| formula | system | method | remark | result |
|---|---|---|---|---|
| hydroxylated α-cristobalite SiO2(101) with 4.9 single silanols per nm² | reaction O-HfCl3* + HCOOH → O-HfCl2(O2CH)* + HCl (co-reactant's ligand exchange; following O-H* + HfCl4 → O-HfCl3* + HCl; the grafted Hf is bonded to one O and one OH of the surface), 1.63 nm² surface cell | transition-state theory on ωB97M-V//r2SCAN+rVV10 | r2SCAN+rVV10 missed its lab check on barriers; the products lie above the transition state; the saddle may be that of another motion | log10 of the gas-surface reaction rate in s⁻¹ per free site at a reactant gas pressure of 1 Torr and 200 °C 1.8; log10 of the gas-surface reaction rate in s⁻¹ per free site at a reactant gas pressure of 1 Torr and 300 °C 1.7; log10 of the gas-surface reaction rate in s⁻¹ per free site at a reactant gas pressure of 1 Torr and 400 °C 1.6; lg(k/s⁻¹), adsorbed state → TS, at 100 °C 0.1; lg(k/s⁻¹), adsorbed state → TS, at 200 °C 2.9; lg(k/s⁻¹), adsorbed state → TS, at 300 °C 4.6 |
| Si(111) with one H on each top Si atom | etch step Br2(g) → Br (on a further H) + Br (on a further Si), with the surface's Si-Si and Si-H parted, which frees HBr (the first reaction of Br2 near the Si-Si back bond of (*Si)2SiBr2; once the site has reacted with 1 HBr), 1.15 nm² surface cell | transition-state theory on HSE06-D3(BJ)//r2SCAN+rVV10 | r2SCAN+rVV10 missed its lab check on barriers; another bond may react more easily | log10 of the rate of passing over the activation barrier in s⁻¹ per available site, gas reactant at 1 Torr, 25 °C -7.4; log10 of the rate of passing over the activation barrier in s⁻¹ per available site, gas reactant at 1 Torr, 250 °C -3.4; log10 of the rate of passing over the activation barrier in s⁻¹ per available site, gas reactant at 1 Torr, 600 °C -1.2; log10 of the rate coefficient in s⁻¹ for crossing the activation barrier from the adsorbed state, 25 °C -3.9; log10 of the rate coefficient in s⁻¹ for crossing the activation barrier from the adsorbed state, 250 °C 3.0; log10 of the rate coefficient in s⁻¹ for crossing the activation barrier from the adsorbed state, 600 °C 6.6 |
| Si0.5Ge0.5(100)-(2×1), with one H on each dimer atom | etch step (*Si)SiF3 + HF(g) → *SiH + SiF4(g) (HF breaking the last Si-Si back bond; once the site has reacted with 2 HF), at a site where one Si atom starts bonded to F at 1.58, F at 1.59, F at 1.59, Si at 2.33 Å, 1.22 nm² cell | transition-state theory on RPBE//r2SCAN+rVV10 | r2SCAN+rVV10 missed its lab check on barriers; one random arrangement of the alloy | log10 of the rate of passing over the activation barrier in s⁻¹ per available site, gas reactant at 1 Torr, 25 °C -23.2; log10 of the rate of passing over the activation barrier in s⁻¹ per available site, gas reactant at 1 Torr, 250 °C -12.2; log10 of the rate of passing over the activation barrier in s⁻¹ per available site, gas reactant at 1 Torr, 600 °C -6.2 |
| β-Si3N4(0001) with NH2 and NH coverages of 6.0 and 6.0 nm⁻² | etch step (*N)2(*NH)SiH + H2O(g) → (*N)2SiH(OH)···*NH2 (H2O adding across the Si-N back bond (to *NH)), 1.50 nm² surface cell | transition-state theory on HSE06-D3(BJ)//r2SCAN+rVV10 with a CCSD(T) cluster correction | r2SCAN+rVV10 missed its lab check on barriers | log₁₀[r(1 Torr, 25 °C)/s⁻¹] for reaction from the gas phase (r per free site) -20.9; log₁₀[r(1 Torr, 250 °C)/s⁻¹] for reaction from the gas phase (r per free site) -11.1; log₁₀[r(1 Torr, 600 °C)/s⁻¹] for reaction from the gas phase (r per free site) -5.8; log₁₀[k(25 °C)/s⁻¹] for reaction from the adsorbed complex -16.8; log₁₀[k(250 °C)/s⁻¹] for reaction from the adsorbed complex -4.5; log₁₀[k(600 °C)/s⁻¹] for reaction from the adsorbed complex 1.9 |
| H-terminated Ge(110) (one H per surface Ge atom) | etch step (*Ge)(*GeH)2GeH + H2(g) → (*Ge)(*GeH)GeH2 + *GeH2 (H2 breaking the Ge-Ge chain bond), 1.36 nm² surface cell | transition-state theory on HSE06-D3(BJ)//r2SCAN+rVV10 | r2SCAN+rVV10 missed its lab check on barriers | log₁₀[r(1 Torr, 25 °C)/s⁻¹] for reaction from the gas phase (r per free site) -42.6; log₁₀[r(1 Torr, 250 °C)/s⁻¹] for reaction from the gas phase (r per free site) -22.1; log₁₀[r(1 Torr, 600 °C)/s⁻¹] for reaction from the gas phase (r per free site) -11.2 |